According to optB86b-vdW on r2SCAN geometries, lanthanum impurity atoms dissolved in TiSi (titanium monosilicide) (Pnma) (chemical potentials bounded by the elemental phases or spontaneous vacancy formation, competing compounds not considered) (remark: the same calculation in r2SCAN missed its lab check; this route is in doubt) has an equilibrium activation energy of diffusion by Si vacancies, from its most stable site (Ti-rich) of 2.28 eV and an equilibrium activation energy of diffusion by Si vacancies, from its most stable site (Si-rich) of 6.92 eV.